r2SCAN+D4 gives Th2CH2 in P-3m1, no. 164 a resistivity times mean free path of 23.2 10⁻¹⁶ Ω m², a resistivity times mean free path, along the best axis of 20.1 10⁻¹⁶ Ω m², a resistivity times mean free path, along the worst axis of 25.2 10⁻¹⁶ Ω m² and a spin polarisation of the current, negative for the minority spin of 0.00 %.
r2SCAN+rVV10 predicts that Sn12AgPd11Mg9Li15 in P3m1, no. 156 has a resistivity times mean free path of 13.7 10⁻¹⁶ Ω m², a resistivity times mean free path, along the best axis of 13.0 10⁻¹⁶ Ω m², a resistivity times mean free path, along the worst axis of 15.4 10⁻¹⁶ Ω m² and a spin polarisation of the current, negative for the minority spin of 0.00 %.